chlormanganokalite (K4MnCl6): calculated and measured properties

Density. Calculations give 2.29 g/cm³ with r2SCAN and 2.35 g/cm³ with r²SCAN+U+rVV10. Measurements give 2.31 g/cm³ (chloromanganokalite, single crystal, natural mineral, specific gravity).